Calculated properties

GaF3(01-12) slab with one more GaF3 unit, ligand transfer F* + Si(CH3)4 → CH3* + SiF(CH3)3, which hands CH3 to the added Ga atom (originally bonded to 6 F), surface area of 2.01 nm² per cell / r2SCAN+rVV10 (remark: a surface atom is also pulled from its site; the product has a lower form) / product-state length of the new C-Ga bond: 1.91 Å